Computed values

Q: What does DFT-r2SCAN give for the scandium titanium nitride Sc₂TiN₃ (P-3m1) (spin-orbit: if heavy)?
A: The electrical resistivity due to phonon scattering at 300 K in the direction of highest conductivity (r²SCAN plus any spin-orbit coupling correction) is 18.54 uOhm cm, the maximum-to-minimum directional resistivity ratio from r2SCAN with any spin-orbit coupling correction is 2.15, the phonon contribution to the electrical resistivity at 77 K (Ziman formula) is 1.25 uOhm cm, the d ln ρe-ph/dT at T = 300 K (r2SCAN, SOC-corrected where applicable) is 0.478 % per K, the electron Drude lifetime τD at T = 300 K from r2SCAN, with spin–orbit correction if any is 11.2 fs and the plasma frequency ωp (r²SCAN, with any spin-orbit correction) is 4.39 eV.

Task: estimate the DFT-r2SCAN result for Sc3AlN (Pm-3m).
Answer: line resistivity at 8 nm linewidth and 300 K (square cross-section, r2SCAN with any spin-orbit coupling correction) 55.0 uOhm cm, electron Drude lifetime τD at T = 300 K from r2SCAN, with spin–orbit correction if any 22.6 fs, r2SCAN Ziman electron-phonon resistivity at 77 K, SOC-corrected where applicable 1.73 uOhm cm, plasma frequency ωp (r²SCAN, with any spin-orbit correction) 3.10 eV, relative temperature coefficient of the electron-phonon resistivity, d(ln ρ)/dT, at 300 K 0.418 % per K and maximum-to-minimum directional resistivity ratio from r2SCAN with any spin-orbit coupling correction 1.00